Calculated properties

| crystal | case | method | remark | result |
|---|---|---|---|---|
| glassy As₂Se₃ | one H2 molecule | transition-state theory on r2SCAN+rVV10 | not checked against measurements; a learned potential made the glass; uncertain by an order of magnitude or more; a real film may be far more permeable; in some cells a lower path may be missing, or the top is approximate, as no saddle converged | log10 of the permeation coefficient in mol/(m·s·Pa) (low-pressure limit, 25 °C, median of 5 cells) -22.8; log10 of the permeation coefficient in mol/(m·s·Pa) (low-pressure limit, 200 °C, median of 5 cells) -19.0; log10 of the permeation coefficient in mol/(m·s·Pa) (low-pressure limit, 400 °C, median of 5 cells) -17.1 |
| glassy GeO₂ | one H2 molecule, at one cell's bottleneck, in a ring of 8 Ge and 8 O atoms, centred 2.21 Å from the nearest atom of the undisturbed glass, closest contact H to O 2.07 Å | transition-state theory on r2SCAN+rVV10 | not checked against measurements; a learned potential made the glass; uncertain by an order of magnitude or more; a real film may be far more permeable | log10(P in mol/m/s/Pa) for the given cell, dilute-gas regime, 25 °C -18.2; log10(P in mol/m/s/Pa) for the given cell, dilute-gas regime, 200 °C -16.4; log10(P in mol/m/s/Pa) for the given cell, dilute-gas regime, 400 °C -15.4 |
| glassy Sc₂O₃ | one He atom, at one cell's bottleneck, in a ring of 4 Sc and 4 O atoms, centred 1.5 Å from the nearest atom of the undisturbed glass, closest contact He to O 2.04 Å | transition-state theory on r2SCAN+rVV10 | not checked against measurements; a learned potential made the glass; uncertain by an order of magnitude or more; a real film may be far more permeable | log10(P in mol/m/s/Pa) for the given cell, dilute-gas regime, 25 °C -37.3; log10(P in mol/m/s/Pa) for the given cell, dilute-gas regime, 200 °C -28.5; log10(P in mol/m/s/Pa) for the given cell, dilute-gas regime, 400 °C -24.1 |